a-InGaZnO4 model prepared by cooling at 270 K/ps, Ga atom (neighbours O at 1.81, 1.82, 1.82 and 1.92 Å; nearest metal Zn at 2.89 Å; 2.36 Å from the defect) at interstitial H (charge +1; as a hydroxyl; nearest metals Ga at 2.4 Å, Zn at 2.6 Å, Ga at 2.6 Å, In at 2.7 Å and In at 2.7 Å) by r2SCAN (remark: not checked against measurements; a learned potential made the glass; without the cell's charged background, about 0.2 eV higher per unit of positive charge; with the core hole its sign may differ) → ΔE_B(Ga 1s, initial state) with respect to the pristine-film Ga average 0.18 eV, defect-induced initial-state shift in the Ga 1s binding energy of the same atom 0.46 eV